DFT results

## Y3Cu3PdGa4 in Imm2
DFT (PBEsol) results
density of states within about 0.4 eV of the Fermi level: 0.567 states/eV per atom
energy of mixing from Y3Pd4Ga4 and Y3Cu4Ga4 in the Immm structure: -0.602 meV/atom

## MoNbS6W in P3m1, Sb atom occupying a S lattice site (site 1 of 6), 1 of 24 replaced
mBEEF results
density of states within about 0.4 eV of the Fermi level: 0.219 states/eV per atom

## Si3Ti2 in P63/mmc, W atom occupying a Ti lattice site, 1 of 16 replaced
DFT (PBEsol) results
density of states within about 0.4 eV of the Fermi level: 0.571 states/eV per atom

## As3MoPTa3 in Cm, neutral vacant Ta site (site 3 of 3), 24 atoms/cell
r2SCAN+SOC results
density of states within about 0.4 eV of the Fermi level: 0.337 states/eV per atom